TlAgTe (Cmcm) was studied in HSE06, where its hole effective mass (harmonic mean over directions) equals 0.362 mₑ. WScMg₂S₅O (P1) was studied in PBEsol, where its incompressibility equals 81 GPa. Sr2Si3Ge (Pmm2) was studied in PET-OMat-S (machine-learned potential), where its ΔEf equals -0.35 eV/atom. Within r2SCAN+D3(BJ), SnHfS₂Se₂ (P3̄m1) is found to have an average volume per atom of 24.0 Å³/atom. Within evGW0@r2SCAN, W₂InScO₈ (P3̄m1) is found to have a computed VBM–CBM gap of 7.13 eV. Within SevenNet-0 (machine-learned potential), ordered Sr₀.₅Ca₀.₅AuZn (P3̄m1) is found to have a ΔEf of -0.62 eV/atom. Within SCAN+rVV10, BiTeF (P63mc) is found to have a computed Eg^dir of 1.384 eV. Within PBEsol, tetragonal barium tungsten oxide (at 4.5 GPa) is found to have an average volume per atom of 15.4 Å³/atom. Within r2SCAN-L, ordered Cd₀.₇₅Hg₀.₂₅SbAs (R3m) (remark: doubtful: it includes the strain energy of another functional's geometry) is found to have a ΔEf of 0.12 eV/atom. Within HSE06, dipotassium hexafluorotitanate (Fm3̄m) is found to have an absorption edge at α = 10 μm⁻¹ of 7.539 eV, a R(589 nm) of 3.320 %, an optical constant n at 589 nm of 1.446, an absorption index k at 589 nm of 0.000, an optical constant n at 193 nm of 1.623 and an absorption index k at 193 nm of 0.000. When K2TiF6 (P-3m1) is measured, the refractive index is 1.475 (at 589 nm). Within PBEsol, MgGa2SiP4 (I-42m) (on the lattice of MgGa2SiAs4) (remark: without LO-TO splitting) is found to have an ω_max(Γ) of 401 cm^-1. Within PBEsol, InTl₂RbBr₄ (P2/m) is found to have an average volume per atom of 36.1 Å³/atom.